| crystal | space group | system | method | remark | result |
|---|---|---|---|---|---|
| Mg2Hf5B8 | P-3m1, trigonal | - | r²SCAN | - | density 9.20 g/cm³; cohesive energy 6.49 eV/atom; states at Fermi level 0.166 per eV per atom |
| K2TiSb2S6 | P-3 | - | r2SCAN+rVV10 | - | calculated least direct gap 1.17 eV |
| LaSc19Hf4N24 | I4/mmm, tetragonal | - | r²SCAN | - | surface energy of the lowest termination of the easiest face 1.02 J/m² |
| MgZn3O4 | Pmn2_1, orthorhombic | (120) slab | r²SCAN | - | surface energy 1.24 J/m2 |
| Li3Ta8Ir8Al3Sn5 | R3m, rhombohedral | (10-14) slab | r²SCAN | may be polar | surface energy 2.31 J/m2 |
| black dioptase (CuSiO3) | - | - | r2SCAN+U+rVV10 | - | bulk modulus 89 GPa |
| CsBiO2 | R-3, rhombohedral | - | r2SCAN+rVV10 | - | density 6.60 g/cm³; energy above competing phases 84 meV/atom; cohesive energy 3.68 eV/atom |
| CoIr2Pt2Al4 | I4/mmm, tetragonal | - | r²SCAN | the magnetic order is undecided | largest atomic moment 0.83 μB; magnetisation 0.06 T; size of the spin polarisation at Fermi level 4 %; lead of parallel spins over the best other order -1.4 meV per magnetic atom |